Computed values

Calculations on amorphous (Nb2O5)0.093(ZrO2)0.186(TeO2)0.721 with r2SCAN meta-GGA (remark: a learned potential made the glass) yield a low-frequency dielectric constant of 20.1. Calculations on amorphous (B2O3)0.333(ZnO)0.52(TiO2)0.147 with r2SCAN meta-GGA (remark: a learned potential made the glass) yield a low-frequency dielectric constant of 9.36. Calculations on amorphous (SiO2)0.638(Al2O3)0.227(MgO)0.135 with r2SCAN meta-GGA (remark: a learned potential made the glass) yield a low-frequency dielectric constant of 6.01. With r2SCAN meta-GGA, we obtain for amorphous Si0.6Al0.35Y0.05O0.79N0.67 (remark: a learned potential made the glass) a low-frequency dielectric constant of 7.72. Calculations on amorphous HfO2-ZrO2 (molar ratio 57:43) with r2SCAN meta-GGA (remark: a learned potential made the glass) yield a low-frequency dielectric constant of 22.4. With r2SCAN meta-GGA, we obtain for amorphous (Ga2O3)0.333(SnO2)0.387(ZnO)0.28 (remark: a learned potential made the glass) a low-frequency dielectric constant of 13.3. Calculations on amorphous Al0.8Mg0.2O1.22N0.12 with r2SCAN meta-GGA (remark: a learned potential made the glass) yield a low-frequency dielectric constant of 8.52. Calculations on amorphous In2O3–Ga2O3–ZnO (65.5 mol% In2O3, 16.4 mol% Ga2O3, 18.2 mol% ZnO) with r2SCAN meta-GGA (remark: a learned potential made the glass) yield a low-frequency dielectric constant of 15.5. With r2SCAN meta-GGA, we obtain for amorphous Al2O3–B2O3 (68 mol% Al2O3, 32 mol% B2O3) (remark: a learned potential made the glass) a low-frequency dielectric constant of 6.93. Calculations on amorphous Hf0.87Si0.13O1.8N0.14 with r2SCAN meta-GGA (remark: a learned potential made the glass) yield a low-frequency dielectric constant of 18.1. With r2SCAN meta-GGA, we obtain for amorphous (Al2O3)0.17(SiO2)0.327(BaO)0.257(GeO2)0.246 (remark: a learned potential made the glass) a low-frequency dielectric constant of 8.14. Calculations on amorphous Si51H49 at 1.801 g/cm³ with r2SCAN meta-GGA (remark: a learned potential made the glass) yield a low-frequency dielectric constant of 8.49. With r2SCAN meta-GGA, we obtain for amorphous Al54Mg24Si17B5 oxide (remark: a learned potential made the glass) a low-frequency dielectric constant of 7.54. Calculations on amorphous (Al2O3)0.307(SiO2)0.405(HfO2)0.288 with r2SCAN meta-GGA (remark: a learned potential made the glass) yield a low-frequency dielectric constant of 8.69. Calculations on amorphous Ge17Te9Se74 (at.%) with r2SCAN meta-GGA (remark: a learned potential made the glass) yield a low-frequency dielectric constant of 9.85. With r2SCAN meta-GGA, we obtain for amorphous SiO2–TeO2 (15 mol% SiO2, 85 mol% TeO2) (remark: a learned potential made the glass) a low-frequency dielectric constant of 20.2. With r2SCAN meta-GGA, we obtain for amorphous (B2O3)0.242(SiO2)0.484(ZrO2)0.273 (remark: a learned potential made the glass) a low-frequency dielectric constant of 6.29. With r2SCAN meta-GGA, we obtain for amorphous (SiO2)0.675(Al2O3)0.265(B2O3)0.06 (remark: a learned potential made the glass) a low-frequency dielectric constant of 5.09. Calculations on amorphous Si55La40B5 oxynitride with 42% N with r2SCAN meta-GGA (remark: a learned potential made the glass) yield a low-frequency dielectric constant of 15.1. Calculations on amorphous (HfO2)0.601(Al2O3)0.266(La2O3)0.133 with r2SCAN meta-GGA (remark: a learned potential made the glass) yield a low-frequency dielectric constant of 15.5. With r2SCAN meta-GGA, we obtain for amorphous (Nb2O5)0.729(Ta2O5)0.14(TiO2)0.131 (remark: a learned potential made the glass) a low-frequency dielectric constant of 23.2. With r2SCAN meta-GGA, we obtain for amorphous (In2O3)0.242(SnO2)0.484(GeO2)0.273 (remark: a learned potential made the glass) a low-frequency dielectric constant of 13.4. With r2SCAN meta-GGA, we obtain for amorphous Ga66Sn25W9 oxide (remark: a learned potential made the glass) a low-frequency dielectric constant of 12.4. With r2SCAN meta-GGA, we obtain for amorphous (In2O3)0.55(SiO2)0.45 (remark: a learned potential made the glass) a low-frequency dielectric constant of 11.9.